DFT results

| Crystal | Symmetry | Method | ΔHf [eV per atom] | measured |
|---|---|---|---|---|
| ordered In0.5Al0.5N | I-42d | HSE06 hybrid DFT | -0.68 | - |
| CsClO4 | P2_1/m | r2SCAN meta-GGA | -0.75 | CsClO4 (orthorhombic, Pnma): formation enthalpy -103.86 kcal/mol (298 K) |
| Ni2(PO4)Cl | I4_1/amd | r2SCAN+U | -1.69 | - |
| cesium sodium nickel phosphide (CsNaNiP2) | Cmcm | r2SCAN meta-GGA | -0.56 | - |
| PtXeF8 | P-1 | r2SCAN meta-GGA | -1.05 | - |
| rubidium beryllium fluoride (Rb2BeF4) | Fddd | r2SCAN meta-GGA | -3.25 | - |
| MnNi6Al | P4/mmm | r2SCAN meta-GGA | -0.30 | - |
| SmTeI | Pmmn | DFT (PBE) | -1.44 | - |